Simulation summary

Task: estimate the optB88-vdW result for ZnHfO3 (space group R3c) (remark: doubtful: it includes the strain energy of another functional's geometry).
Answer: enthalpy of formation -2.96 eV/atom